Computed values

SrClBr in R-3m; optB88-vdW; volume: 31.1 Å³ per atom